An O atom (bonded to 3 In; 3.08 Å from the defect) at interstitial H (charge -1; as H on metal; nearest metals In at 1.8 Å, Zn at 2.0 Å, Zn at 2.4 Å, Zn at 2.5 Å and In at 3.2 Å) in amorphous InGaZnO4 of low density (5.24 g/cm³) was studied in DFT-r2SCAN (remark: not checked against measurements; a learned potential made the glass; usually not the lowest form at this charge; without the cell's charged background, about 0.2 eV higher per unit of positive charge; with the core hole its sign may differ), where its initial-state O 1s core-level shift (CLS) from the mean O binding energy in the defect-free film equals -0.34 eV and its initial-state ΔBE(O 1s) vs. the same atom without the defect equals -0.34 eV.